r²SCAN+rVV10 run on Ba5Bi3 intermetallic in P6_3/mcm, (0001) slab finished: surface energy σ = 0.5 J/m²
r²SCAN+U run on Sr2FeScO5 (strontium iron scandium oxide) in Pmc2_1, (010) slab, on: anion finished: ΔE_H* (anion site) = -0.93 eV
r²SCAN+rVV10 run on Ca2BeP2 (calcium beryllium phosphide) in Ibam finished: net magnetization = 0.0 Bohr magnetons per atom
r2SCAN run on CdIn2GeN4(010) slab in Pmn2_1 finished: surface energy σ = 1.4 J/m²
HSEsol run on Mg31BeSe32 (magnesium beryllium selenide) in P-43m finished: heat of formation = -1.4 eV atom⁻¹
G0W0 with spin-orbit coupling run on Cs3BiO (cesium bismuth oxide) in Cm finished: calculated band-gap energy = 1.4 eV
r²SCAN+rVV10 run on TaS2Br2 in C2/m finished: heat of formation = -0.9 eV atom⁻¹
r2SCAN run on MoFe6Sb4 (molybdenum iron antimonide) in I4/mmm finished: net magnetization = 1.5 Bohr magnetons per atom